First-principles data

C7H5NdO7S [P-1, #2]; r2SCAN+rVV10; distance to the next valence band 0.17 eV